Calculated properties

MgNi2O3 [Immm]
functional: PBEsol
remark: not the ground state
density of states within about 0.4 eV of the Fermi energy: 0.400 states/eV per atom
spin polarization near E_F: -5.76 %
max. atomic spin moment m_s: 1.434 μ_B

monoclinic Ag2Cu3CoSn2 [Pm, No. 6], at 6 GPa
functional: PET-OMat-S (machine-learned potential)
V/N: 15 Å³ per atom

rhombohedral TiWCo9Cu [R3m, No. 160]
functional: PBEsol
remark: without LO-TO splitting
top zone-centre optical mode: 292 cm^-1

zinc-blende PbTe [F-43m]
functional: PBEsol
direction-averaged hole mass m_h (harmonic mean): 0.412 m0
observed: PbTe (halite, Fm-3m): hole mass = 0.14 m_e (density-of-states)